Calculated properties

tetragonal Ti$_3$WIr$_2$ (space group P4/mmm) was studied in hybrid DFT (HSE06), where its electronic density of states near the Fermi level (within about 0.2 eV) equals 0.505 states/eV per atom.

Within HSE06+D3(BJ), TiMo3S6Te2 (space group P3m1) (on the lattice of ZrMo3S6Te2) is found to have an electronic density of states near the Fermi level (within about 0.4 eV) of 0.145 states/eV per atom and a maximum spin magnetic moment on a single atom of 0.054 Bohr magnetons.

tetragonal Ga$_2$AlP$_2$Bi (space group I$\bar{4}$m2) was studied in DFT (PBEsol), where its softest optical mode frequency at q = 0 (negative if unstable) equals 42.43 cm⁻¹.

Zr4Ag4AlGa3 (space group Imm2) was studied in DFT (PBEsol) (remark: doubtful: it relaxed to a cell whose proportions differ from the given one's by over 8%), where its mean atomic volume equals 17.9 Å³ per atom.

orthorhombic Cs$_3$Li$_2$Br$_5$ (space group Imm2) was studied in DFT (PBEsol), where its compression modulus equals 16 GPa.

Within DFT (PBEsol), Sc4GaPS2 (space group #10) is found to have a mean atomic volume of 18.1 Å³ per atom.

TiAuB (space group P-3m1) was studied in DFT (r2SCAN), where its mean atomic volume equals 13.0 Å³ per atom.

Within DFT (r2SCAN), AgZr6Al (space group P4/mmm) (on the lattice of MgZr6Al) is found to have an electronic density of states near the Fermi level (within about 0.2 eV) of 0.943 states/eV per atom.